DFT results

unsupported 5-cation-layer Hf0.5Zr0.5O2 (100) slab cleaved from the centrosymmetric orthorhombic Pbcn phase, indexed on a 4.9 × 5.7 × 5.2 Å cell, Hf and Zr in alternate planes, bare / PBEsol in Quantum ESPRESSO on r2SCAN+rVV10 geometries (remark: not checked against measurements) / surface energy per unit area (mean of both faces): 1.9 J m⁻²
freestanding ZrO2 membrane with (101) faces and 3 cation layers, derived from the tetragonal P42/nmc polymorph, indexed on a 3.6 × 3.6 × 5.2 Å cell, bare / PBEsol on r2SCAN+rVV10 geometries (remark: not checked against measurements) / surface energy per unit area (mean of both faces): 1.2 J m⁻² / energy with respect to the bulk monoclinic (P21/c) phase: 637.8 meV per cation / E(parent bulk) − E(monoclinic P21/c bulk): 78.7 meV per cation / absolute difference in E_vac between the top and bottom surfaces: 0.00 eV
substrate-free HfO2 film 6 cation layers thick, cut parallel to the (100) plane of the antipolar Pbca crystal, indexed on a 10.0 × 5.2 × 5.0 Å cell, in-plane lattice relaxed, with areas as cut, bare / r2SCAN+rVV10 (remark: not checked against measurements) / surface energy per unit area (mean of both faces): 2.4 J m⁻² / energy with respect to the bulk monoclinic (P21/c) phase: 668.5 meV per cation / E(parent bulk) − E(monoclinic P21/c bulk): 24.0 meV per cation / absolute difference in E_vac between the top and bottom surfaces: 0.00 eV